* Sr5Cu6O8(110) surface (space group Im-3m): r2SCAN (remark: perhaps lowered by a distortion) surface energy γ 0.80 J/m^2
* NaMo3N4 (space group P-3m1): r2SCAN compression modulus 238 GPa
* Ni5Mo7O26 (space group P2): r²SCANh theoretical energy band gap 3.12 eV
* CeNiRhAs2 (space group P4/nmm): r2SCAN mean atomic volume 17.2 Å³/atom
* Sr4Ca6(O2)(PO4)6 (space group P-1): HSE06 theoretical energy band gap 4.98 eV
* SrB3O5F (space group P21): r2SCAN formation energy -2.97 eV atom⁻¹
* Au5Bi2Sb4 (space group P-3m1): r²SCAN+D4 modulus of elasticity in shear 17 GPa, modulus of elasticity in tension 48 GPa
* BaCu2O4 (space group Imma): HSEsol mean atomic volume 15.2 Å³/atom